1. α-cristobalite SiO2(101) with 4.9 single silanols per nm², band of the skeletal bend at CH bonded to two C and Ru (mixed with the antisymmetric Ru-C stretch of CH bonded to two C and Ru; the lower in wavenumber of 2 such; one mode per cell) at the reacting site before the step O-Ru(EtCp)* + N2H4 → O-Ru(NHNH2)* + EtCpH (earlier: Ru(EtCp)(dmpd) binds at O-H and loses dmpd as Hdmpd; dmpd = 2,4-dimethylpentadienyl), 1.6 nm² cell: r²SCAN+rVV10 (remark: not checked against measurements) integrated IR absorption intensity per cell, polarised along the surface normal 0.2 km/mol
2. a-HfO$_{2}$ surface at a coverage of 6.7 OH/nm², band of the bend of OH bonded to two Hf (the highest in wavenumber of 5 such; one mode per cell) at the reacting site before the step O-HfCl3* + H2O → O-HfCl2(OH)* + HCl (earlier: HfCl4 binds at O-H and loses Cl as HCl), 1.2 nm² cell: GGA-PBEsol (remark: not checked against measurements; one small patch, and a learned potential made the glass) integrated IR absorption intensity per cell, polarised along the surface normal 4.8 km/mol
3. a-InGaZnO$_{4}$ surface at a coverage of 6.9 OH/nm², band of the torsion of CH3 bonded to C (2 modes per cell) at the reacting site before the step O-SiH2(NHtBu)* + H2O → O-SiH2(OH)* + tBuNH2 (earlier: SiH2(NHtBu)2 binds at O-H and loses NHtBu as tBuNH2), 1.2 nm² cell: GGA-PBEsol (remark: not checked against measurements; one small patch, and a learned potential made the glass; rough, from few k-points) sum of the two in-plane components of the infrared intensity per cell 14 km/mol
4. β-Si3N4(0001) with 6.0 NH2 and 6.0 NH per nm², band of the bend of CH bonded to two C (the 5th highest in wavenumber of 9 such; 2 modes per cell) at the reacting site after the step N-H* + SiPh(OMe)3 → N-SiPh(OMe)2* + MeOH, 1.5 nm² cell: r²SCAN+rVV10 (remark: not checked against measurements; the product may have lower forms) integrated IR absorption intensity per cell, polarised along the surface normal 0.4 km/mol
5. hydroxylated ($\bar{1}$11) surface of monoclinic ZrO$_{2}$ with 4.5 bridging OH groups per nm², band of the Hf-O stretch of O bonded to Hf and Zr (one mode per cell) at the reacting site after the step O-HfCl3* + H2O → O-HfCl2(OH)* + HCl (earlier: HfCl4 binds at O-H and loses Cl as HCl), 1.3 nm² cell: GGA-PBEsol (remark: not checked against measurements; the product may have lower forms; rough, from few k-points) sum of the two in-plane components of the infrared intensity per cell 320 km/mol
6. H/Si(001)-(2×1) (fully covered apart from the reacting sites), band of the Si-H stretch of SiH bonded to Cl and two Si (one mode per cell) at the reacting site before the step Cl* + H* → HCl(g) (with both atoms from the first of two neighbouring top atoms that aren't dimerised (SiH-Cl and SiH-H); each site atom also has an outer H), 2.4 nm² cell: GGA-PBEsol (remark: not checked against measurements) integrated IR absorption intensity per cell, polarised along the surface normal 0.0 km/mol
7. bare Ir(111), band of the symmetric C-H stretch of CH2 bonded to C and Ir (mixed with the antisymmetric C-H stretch of CH3 bonded to C; one mode per cell) at the reacting site after the step ZnEt2 → ZnEt* + Et*, 1.0 nm² cell: GGA-PBEsol (remark: not checked against measurements; the product may have lower forms) integrated IR absorption intensity per cell, polarised along the surface normal 1.4 km/mol
8. clean (110) surface of tungsten, band of the skeletal bend at C bonded to O, Ru and two W (mixed with the symmetric Ru-C stretch of CH2 bonded to C and Ru; 2 modes per cell) at the reacting site after the step Ru(dmbd)(CO)3 → Ru(dmbd)(CO)2* + CO* (dmbd = 2,3-dimethylbutadiene), 1.1 nm² cell: rev-vdW-DF2 (remark: not checked against measurements; the product may have lower forms) integrated IR absorption intensity per cell, polarised along the surface normal 3.2 km/mol
9. Si$_{0.5}$Ge$_{0.5}$(001)-2×1 (clean), band of the rock of SiH3 bonded to Si (2 modes per cell) at the reacting site after the step Si2H6(g) → Si2H5* + H* (at the two atoms of one dimer (bare Si and bare Si)), 2.5 nm² cell: GGA-PBEsol (remark: not checked against measurements; the product may have lower forms) integrated IR absorption intensity per cell, polarised along the surface normal 6.3 km/mol
10. AlN(10$\bar{1}$0) with 1 ML NH$_{2}$ atop surface Al and 1 ML H atop surface N (one per site), band of the N-H stretch of weakly hydrogen-bonded NH bonded to Al and Hf (one mode per cell) at the reacting site after the step N-H* + Hf(NMe2)4 → N-Hf(NMe2)3* + HNMe2, 0.9 nm² cell: rev-vdW-DF2 (remark: not checked against measurements; the product may have lower forms) integrated IR absorption intensity per cell, polarised along the surface normal 0.9 km/mol